Calculated properties

According to DFT-PBE, rock-salt ZrN in Fm-3m has a volumetric mass density of 7.21 g/cc, a ΔE vs. competing phases of -243 meV/atom, a cohesive energy of the solid of 7.47 eV atom⁻¹ and an electronic density of states at the Fermi level N(EF) of 0.34 per eV per atom. When it is measured, the density is 7.09 g/cm³ (fcc) and the cohesive energy is 7.48 eV per atom (NaCl type).

At the DFT-r2SCAN level, Os₂MnV in Fm3̄m shows a volumetric mass density of 14.88 g/cc, a cohesive energy of the solid of 6.27 eV atom⁻¹ and an electronic density of states at the Fermi level N(EF) of 0.477 per eV per atom.